DFT results

Sc3PdPt2Sn3 in P-62m was studied in r2SCAN (remark: doubtful: the cell and its end members may not have kept one structure), where its ΔH_mix relative to ScPtSn (P-62m) and ScPdSn (P-62m) equals -5.926 meV/atom. Sc3Pd2PtSn3 in P-6 was studied in TM (remark: doubtful: it includes the strain energy of another functional's geometry), where its ΔH_mix relative to ScPtSn (P-62m) and ScPdSn (P-62m) equals -4.815 meV/atom.